Mn$_{5}$Pt$_{2}$Pd$_{3}$ (No. 10) was studied in PBE, where its enthalpy of formation equals -0.26 eV atom⁻¹.